First-principles data

Compound  Space group  System  Functional  Remark  Result
oxidation of the Si–Ge linkage in the SiGe model compound SiH2F–GeH3 with AcOOH in H2O  -  with 3 extra water molecules treated explicitly, 1 mol L⁻¹ etchant, oxidation via a multistep mechanism  PBE0-D3(BJ)/SMD//B3LYP-D4  this method missed its lab check; ωB97M-V's barriers for Ge and SiGe are far above those from measured etch rates  overall free-energy barrier ΔG‡ (25 °C, largest climb from the reactants or any earlier minimum) 59.1 kJ mol⁻¹; log10 of the pseudo-first-order Eyring rate constant per bond in s⁻¹ at 25 °C and 1 mol/L etchant 2.4
a-InZnO (In:Zn = 1:3)  -  O atom (neighbours Zn at 1.87 Å (which has 3 O), Zn at 2.06 Å (5 O), In at 2.09 Å (5 O), Zn at 2.13 Å (5 O); 2.45 Å from the defect) at an O vacancy (charge +2; the missing O was bonded to 1 In and 3 Zn; nearest metals Zn at 2.0 Å, Zn at 2.3 Å, In at 2.6 Å, Zn at 2.7 Å and Zn at 3.3 Å), broadening of 1 eV, energy axis shifted so the ZnO peak matches experiment  r2SCAN with a full core hole  not checked against measurements; a learned potential made the glass  O K-edge absorption cross section at the 1st of 3 peaks 1.00 Mb; O K-edge absorption cross section at the 2nd of 3 peaks 0.65 Mb; O K-edge XANES peak cross-section (peak 3 of 3) 0.45 Mb
reaction Mo(N(CH3)2)2(NH2)* → Mo(N(CH3)2)2(NH)* + H* on Mo/N-terminated β-Mo2N(001)  -  -  rev-vdW-DF2  -  nitrogen-hydrogen distance in the activated complex (bond being broken) 1.42 Å; magnitude of the TS imaginary frequency with the slab atoms held fixed 1273 cm^-1; net atomic Bader charges summed over the adsorbate in the transition state -0.73 e; ZPE correction to Ea,fwd -0.21 eV
methylated a-SiO2 (SiOCH model, 2.8 Si-CH3/nm², 1.4 OH/nm²) after the reaction O-H* + MoO2Br2 → O-MoO2Br* + HBr  -  reaction MoO2Br* + H2 → MoHO2* + HBr, A = 1.45 nm², P = 10 Pa  transition-state theory on HSE06-D3(BJ)//r2SCAN+rVV10  not checked against measurements; one patch of a glass that a learned potential made; the slab may have a lower form  kB T² d ln k/dT for the reaction from the adsorbed state at 250 °C 1.43 eV; log10[k(250 °C)/s⁻¹] for the adsorbed precursor state reacting -4.0; log10 kr (reverse reaction, kr in s⁻¹) at 250 °C 8.7; kB T² d ln k_des/dT for the gaseous product at 250 °C 0.33 eV; 250 °C desorption rate constant of the gaseous product, as log10(k/s⁻¹) 11.3; log10 of the probability of reaction per gas-surface collision at 250 °C -16.4
the gas-phase reaction SnCl4(NH2Me) → SnCl4 + MeNH2  -  -  a collision-limit estimate on ωB97M-V//PBE0-D3(BJ)  not checked against measurements  upper bound on log10(k∞/s⁻¹) at 200 °C 9.2; upper bound on log10(k∞/s⁻¹) at 300 °C 10.7; upper bound on log10(k∞/s⁻¹) at 400 °C 11.7
gas-phase ion-pair formation e⁻ + Si(OMe)3(OCH2CF3) → Si(OMe)3⁺ + OCH2CF3⁻ + e⁻  -  -  B2GP-PLYP-D3(BJ)//ωB97X-D3(BJ)  not checked against measurements  0 K thermochemical limit for the reaction 8.92 eV
Y3Tl5 intermetallic  No. 63  r2SCAN-relaxed structure, b < a < c  HSE  -  average carrier speed at the Fermi level 5.73 ×10⁵ m/s
gaseous InF3(PMe3)  -  name: trifluoro(trimethylphosphine)indium  ωB97M-V without VV10//ωB97X-D3(BJ)  -  molecular dipole moment 9.27 D